Simulation summary

compound  system  functional  remark  result
AlN(10-10), with one OH on each top Al and one H on each top N, after adsorbing 2.2 HF per nm²  0.93 nm² cell  HSE06//r2SCAN+rVV10  a rebuilt layer, which a real surface needn't reach; the starting surface has a lower form  valence band maximum of the slab's upper half relative to vacuum -6.67 eV; conduction band minimum of the slab's upper half relative to vacuum -1.00 eV
polar orthorhombic (Pca21) HfO2 with Mg on 3.12% of the cation sites and compensating vacancies on 1.56% of the O sites  (111) film at +1% biaxial strain, one quasi-random Hf31MgO63 cell, uniform polarization reversal with the polar and spacer layers swapping roles  r2SCAN+rVV10  -  anion switching displacement relative to the cations (mean) 0.533 angstrom; mean effective charge of an anion over its switching displacement -1.94 e